{"formula": "one oxygen atom introduced into the amorphous Ta4N5 structure", "case": "single-cell value without ZPE, topmost saddle of the optimal percolation path, neighbors Ta (1.96 Å), Ta (1.96 Å), Ta (2.07 Å)", "xc": "RPBE on rescaled r2SCAN geometries", "remark": "not checked against measurements; a most stable site has a host atom moved to another place, and a lower one may have been missed; for H in metallic glasses such barriers are mostly above the measured ones; a learned potential made the glass", "diffusivity activation energy (Ea) [eV]": 3.23}
{"formula": "titanium mononitride", "sg": "No. 225", "case": "diffusion of interstitial C, C_N at rest (N ejected), p(CH4) = p(H2) = 1 bar, infinite dilution, compound formation suppressed", "xc": "PBEsol + harmonic transition-state theory on rescaled r2SCAN geometries and vibrations", "remark": "not checked against measurements; a lower path may have been missed", "common logarithm of the permeability coefficient in atoms per metre per second at 100 °C": -82.5, "common logarithm of the permeability coefficient in atoms per metre per second at 400 °C": -33.3, "common logarithm of the permeability coefficient in atoms per metre per second at 800 °C": -10.3}
{"formula": "glassy Ga2O3", "case": "Ga atom (bonded to 4 O; 3.96 Å from the defect) at an O vacancy holding two H (charge 0; as two H on metals; the missing O was bonded to 3 Ga; nearest metals Ga at 1.8 Å, Ga at 1.9 Å, Ga at 2.0 Å, Ga at 2.8 Å and Ga at 3.2 Å)", "xc": "r2SCAN meta-GGA", "remark": "such values missed their lab check; a learned potential made the glass; the sign means little, as η is near 1", "C_Q(⁷¹Ga) [MHz]": -8.5, "EFG asymmetry parameter η": 0.98}
{"formula": "α-cristobalite SiO2(101) with 4.9 single silanols per nm²", "case": "band of the O-H stretch of OH bonded to Hf and Si (one mode per cell) at the reacting site after the step O-Hf(NEtMe)(OH)2* + H2O → O-Hf(OH)3* + HNEtMe (earlier: Hf(NEtMe)4 binds at O-H and loses NEtMe as HNEtMe, then H2O replaces the grafted group's NEtMe with OH, releasing HNEtMe (twice)), 1.6 nm² cell", "xc": "r2SCAN+rVV10", "remark": "such values missed their lab check in r2SCAN+rVV10; the product may have lower forms", "harmonic vibrational frequency [1/cm]": 3692, "anharmonic wavenumber estimated from a Morse potential [1/cm]": 3502, "harmonic wavenumber ν̃ of the deuterated analogue (D instead of H) [1/cm]": 2688}
{"formula": "antipolar orthorhombic (Pbca) ZrO2 co-doped with 6.25 cat.% Si and 6.25 cat.% Ti", "case": "σ = 0, single SQS configuration, Zr28Si2Ti2O64", "xc": "r2SCAN+rVV10", "effective CN of O": 3.1, "mean bond length of oxygen atoms [angstrom]": 2.084}
{"formula": "gas-phase abstraction Ru(MeCp)2 + O → Ru(cyclo[C(CH2)CHCHCHCH])(MeCp) + OH", "xc": "transition-state theory with Eckart tunneling on ωB97M-V//ωB97X-D3(BJ)", "remark": "not checked against measurements; a lower saddle may exist", "log10 P_rxn (per collision, T = 100 °C, high-pressure limit)": -3.6, "log10 P_rxn (per collision, T = 200 °C, high-pressure limit)": -3.4, "log10 P_rxn (per collision, T = 300 °C, high-pressure limit)": -3.3, "log10 P_rxn (per collision, T = 400 °C, high-pressure limit)": -3.2}
{"formula": "α-aluminium oxide", "sg": "No. 167", "case": "point defect Ag_{Al}, charge +1, spin 1/2, about C1 symmetry, nucleus: Ag with 6 O at 1.96 to 2.12 Å, part of the defect and with the most spin", "xc": "r2SCAN on HSE06 geometries", "spin density integrated over the atom's Voronoi cell [electrons]": 0.342}
{"formula": "amorphous 1:3:6 indium-gallium-zinc oxide", "case": "O atom (bonded to 1 Ga and 3 Zn at 1.87 to 2.06 Å), no defects, quench #7", "xc": "r2SCAN with semicore states", "remark": "such values missed their lab check; a learned potential made the glass", "¹⁷O quadrupolar coupling constant C_Q [MHz]": -2.33}
{"formula": "monoclinic zirconium oxide", "case": "point defect Pt_{Zr}, charge +2, spin 1, about C1 symmetry, nucleus: Pt with 6 O at 1.93 to 1.98 Å, part of the defect, 1.96 Å from the atom with the most spin", "xc": "r2SCAN on HSE06 geometries", "remark": "a lower, rearranged state exists", "spin density integrated over the atom's Voronoi cell [electrons]": 0.579}
{"formula": "the product complex of the gas-phase protolysis Rh(CH2CHCH2)3 + CH3CH2OH → Rh(CH2CHCH2)2(CH3CH2O) + CH3CHCH2", "case": "singlet", "xc": "PBE0-D3(BJ)//ωB97X-D3(BJ)", "remark": "not checked against measurements", "enthalpy at 298 K with respect to the infinitely separated reactants [kJ/mol]": -2.9}
{"formula": "amorphous In-Ga oxide (In:Ga = 3:1)", "case": "O atom (bonded to 4 In; 2.79 Å from the defect) at interstitial H (charge -1; as a hydroxyl; nearest metals Ga at 2.4 Å, In at 2.6 Å, In at 2.7 Å, In at 2.8 Å and In at 2.9 Å)", "xc": "HSE06 on r2SCAN geometries", "remark": "such values missed their lab check; a learned potential made the glass; metals trap two of the electrons, and in HSE06 such forms are almost never as stable as charge +1; includes a lasting rearrangement of the glass", "¹⁷O quadrupolar coupling constant C_Q [MHz]": -2.32}
{"formula": "a-InZnO (In:Zn = 1:2)", "case": "O atom (bonded to 1 In and 3 Zn; 3.86 Å from the defect) at interstitial H (charge -1; as H on metal; nearest metals In at 1.8 Å, Zn at 1.9 Å, Zn at 2.1 Å, In at 2.9 Å and In at 2.9 Å)", "xc": "r2SCAN meta-GGA", "remark": "such values missed their lab check; a learned potential made the glass; usually not the lowest form at this charge", "¹⁷O quadrupolar coupling constant C_Q [MHz]": -3.07, "EFG asymmetry parameter η": 0.01}
{"formula": "excess Si atom in non-crystalline Pd80Si20", "case": "largest-void insertion with ionic relaxation, mean of the per-site values", "xc": "RPBE on r2SCAN geometries", "remark": "not checked against measurements; a learned potential made the glass; some hops end in hardly any well", "E_sol at the saddle point of the easiest hop, referenced to bulk Si [eV]": -0.60}
{"formula": "single carbon atom on the (100) face of molybdenum", "xc": "RPBE", "remark": "not checked against measurements; probably depends on the cell's size", "atomic adsorption energy with respect to the isolated atom (negative means binding) [eV]": -8.642}
{"formula": "4H-SiC", "sg": "P63mc", "case": "Al on Si's site next to Ge on Si's site, on the hexagonal site of Si and the hexagonal site of Si, net spin 1 μB at charge 0 and 0 μB at charge -1", "xc": "DD-r2SCAN", "remark": "the pair isn't bound at some charges; such values missed their lab check", "vertical emission energy for radiative electron capture at charge state 0 [eV]": 3.00, "vertical excitation energy from the defect level to the CBM, initial charge state -1 [eV]": 3.35, "classical (Franck-Condon) emission energy for radiative hole capture at charge -1 [eV]": 0.15, "vertical photoionization energy for hole emission from charge state 0 [eV]": 0.51}
{"formula": "gas-phase reaction YMeCl2 → YCl2 + Me", "xc": "a collision-limit estimate on ωB97M-V//PBE0-D3(BJ)", "remark": "not checked against measurements", "log10 k∞ (s⁻¹), upper bound, 200 °C": -15.2, "log10 k∞ (s⁻¹), upper bound, 300 °C": -9.6, "log10 k∞ (s⁻¹), upper bound, 400 °C": -5.7}
{"formula": "indium(III) arsenide", "sg": "No. 216", "case": "under (001)[100] shear, all other stress components relaxed", "xc": "r2SCAN meta-GGA", "strain energy at 21% shear strain [meV/atom]": 147.2, "strain energy at 24.5% shear strain [meV/atom]": 198.3, "strain energy at 28% shear strain [meV/atom]": 255.8, "strain energy at 29.8% shear strain [meV/atom]": 286.7, "strain energy at 30.6% shear strain [meV/atom]": 313.5}
{"formula": "(2×2)-O_hcp/Ru(0001) at θ_O = 0.25", "case": "N atom (bonded to 2 C and Hf; N-C 1.45 to 1.46 Å, N-Hf 2.06 Å) of intact adsorbed Hf(NEt2)4, adsorbate coverage of 0.57 per nm²", "xc": "PBEsol ΔSCF on r2SCAN+rVV10 geometries", "remark": "its lab check passed, but had no case like this; a charge-transfer final state, so the main line may lie higher", "BE(N 1s) relative to the Fermi edge with single-line experimental calibration [eV]": 397.29}
{"formula": "MgO", "sg": "Fm-3m", "case": "Li on Mg's site next to interstitial H, charge 0, atom: Li with 1 H at 1.74 Å and 5 O at 1.85 to 2.31 Å, part of the defect", "xc": "r2SCAN ΔSCF", "remark": "such values missed their lab check, which had only other elements", "Li 1s core-level binding energy shift relative to substitutional Li on the Mg site in charge state -1 [eV]": 0.56, "initial-state component of the Li 1s XPS chemical shift, referenced to lithium substituting for magnesium in the -1 charge state [eV]": 0.75, "final-state contribution to the Li 1s core-level shift relative to Li on the Mg site in charge state -1 [eV]": -0.19}
{"formula": "gallium(III) nitride", "case": "nearest-neighbor Mn_{Ga}–Sn_{Ga} pair, ground-state structure at each charge state q", "xc": "HSE06 hybrid DFT", "remark": "a doubtful electronic state; it may have changed its form; not checked against measurements", "Fermi level above EV at which the stable charge state changes between +1 and 0, with -2% biaxial strain in the (001) plane [eV]": 1.287}
{"formula": "gas-phase dissociative ionization e⁻ + TeMe(OSiMe3) → Te(OSiMe3)⁺ + CH3 + 2 e⁻", "xc": "ωB97M-V//ωB97X-D3(BJ)", "remark": "not checked against measurements", "thermodynamic threshold (T = 0 K) [eV]": 10.15}
{"formula": "gaseous InMe(iBu)", "case": "name: isobutyl(methyl)indium", "xc": "binary-encounter-Bethe (BEB) theory on G0W0 levels//ωB97X-D3(BJ)", "remark": "not checked against measurements", "total electron-impact ionization cross section Q_ion(50 eV) [Å²]": 19.6, "total electron-impact ionization cross section Q_ion(70 eV) [Å²]": 20.4, "total electron-impact ionization cross section Q_ion(100 eV) [Å²]": 19.7, "total electron-impact ionization cross section Q_ion(200 eV) [Å²]": 15.5, "total electron-impact ionization cross section Q_ion(500 eV) [Å²]": 9.16, "total electron-impact ionization cross section Q_ion(1000 eV) [Å²]": 5.58}
{"formula": "niobium subnitride", "sg": "No. 162", "case": "vacancy-mediated Sn diffusion, on the Nb sublattice, in a pair with one Nb vacancy", "xc": "RPBE on r2SCAN geometries", "remark": "not checked against measurements; the host rearranges differently round the pair and the lone vacancy", "solute–vacancy binding enthalpy at 0 K (positive when the pair is bound) [eV]": 0.64}
{"formula": "ordered Hf0.5Zr0.5O2", "sg": "No. 7", "case": "nearest-neighbor Ga_{Hf}–Sc_{Hf} pair, polar orthorhombic phase, Hf and Zr in alternate (001) planes, charge -1, spin 1/2, about C1 symmetry, nucleus: O with 1 Hf at 2.03 Å, 1 Ga at 2.06 Å and 1 Zr at 2.15 Å, 2.52 Å from the atom with the most spin", "xc": "HSE06 hybrid DFT", "remark": "this charge is never the stable one", "p-projected spin magnetization within the atom's PAW sphere [electrons]": 0.078}
{"formula": "otherwise clean GaAs(001)-β2(2×4) surface", "case": "reaction PH2* + H* → PH* + H2(g) (elimination from an adsorbed fragment; the group's H leaves with the other site's H) at a threefold atom at the trench's edge and the dimer atom that it bears (Ga-PH2 and As-H), 2.55 nm² surface cell", "xc": "transition-state theory on RPBE//r2SCAN+rVV10", "remark": "not checked against measurements", "log10 of k in 1/s for the activated step at a temperature of 400 °C": -1.6, "log10 of k in 1/s for the activated step at a temperature of 550 °C": 1.0, "log10 of k in 1/s for the activated step at a temperature of 700 °C": 2.8}
{"formula": "wurtzite AlN", "sg": "P63mc", "case": "Ca on Al's site next to Ti on Al's site, in its lowest form at each charge", "xc": "r2SCAN meta-GGA", "remark": "not checked against measurements", "relaxation volume in charge state 0 [Å³]": 14.8, "slope of the defect formation energy versus biaxial strain in the (001) plane (tensile positive) for charge state 0 [meV/%]": -374, "dE_f/dε for uniaxial stress ∥ [100] (ε > 0 in tension, q = 0, min. over orientations) [meV/%]": -136, "maximum ∂E_form/∂ε over orientations, uniaxial tension along [100] with lateral relaxation, charge state 0 [meV/%]": -129}
{"formula": "Ta", "sg": "Im-3m", "case": "randomly placed interstitial F atoms, 6.0 per 100 lattice sites", "xc": "DFT (PBEsol)", "density of states at the Fermi level [states/(eV atom)]": 1.0}
{"formula": "bare Al(111)", "case": "ordered monolayer of the amine C18H39N (R-NH2 → RNH2*, R = octadecyl)", "xc": "r2SCAN+rVV10 on rev-vdW-DF2 geometries", "remark": "this kind of calculation missed its lab check", "coverage Γ of lowest E per molecule (tested at 3.63, 4.15 and 4.84) [molecules/nm²]": 3.63}
{"formula": "TiN/Al0.67Sc0.33N/TiN stack in short circuit ((0001)-oriented wurtzite film, Ti-terminated (111) electrodes)", "case": "8 cation planes thick, ordered alloy with zigzag chains of the rarer cation, rock-salt TiN strained to fit the film, single domain, with Mg in place of all the outermost cations at its top interface, polarized away from the top interface", "xc": "PBEsol with a finer k-mesh on r2SCAN+rVV10 geometries", "remark": "the same calculation in HSE06 missed its lab check; the electrode is strained by up to 5.6%", "electron Schottky barrier height with polarization pointing away from the interface [eV]": 1.36, "EC − EF at the interface that the polarisation points towards [eV]": 1.45, "Φp (P pointing away from the interface) [eV]": 1.48, "p-type Schottky barrier with polarisation pointing towards the interface [eV]": 1.39}
{"formula": "Ge", "sg": "Fd-3m", "case": "ordered alloy with As on 1 of 16 Ge sites, neutral Ge15As cell of symmetry F-43m, in tension along [111], other stresses relaxed", "xc": "r2SCAN meta-GGA", "min. Ge-As distance at max. stress (neighbors defined at zero strain) [angstrom]": 2.51, "length of the longest original Ge–As bond at the stress maximum [angstrom]": 3.11, "min. Ge-Ge distance at max. stress (neighbors defined at zero strain) [angstrom]": 2.46, "max. Ge-Ge interatomic distance at max. stress (zero-strain neighbor list) [angstrom]": 2.87}
{"formula": "carbon", "sg": "No. 227", "case": "nearest-neighbor Be_{C}–Mg_{C} pair, charge 0, spin 1, about C3v symmetry, nucleus: C with 3 C at 1.49 to 1.51 Å and 1 Mg at 2.00 Å, with the most spin, mean of 3 alike", "xc": "PBEsol on HSE06 geometries", "isotropic ¹³C hyperfine coupling constant [MHz]": 39.8, "b(¹³C) (where A∥ = a + 2b) [MHz]": 22.0, "spin density integrated over the atom's Voronoi cell [electrons]": 0.381}
{"formula": "β-Si3N4(0001) with 6.0 NH2 and 6.0 NH per nm²", "case": "band of the bend of NH bonded to two Si (the highest in wavenumber of 3 such; one mode per cell) at the reacting site after the step N-H* + HfI4 → N-HfI3* + HI, 1.5 nm² cell", "xc": "r2SCAN+rVV10", "remark": "not checked against measurements; the product may have lower forms", "IR intensity per cell with the field normal to the surface [km/mol]": 0.0}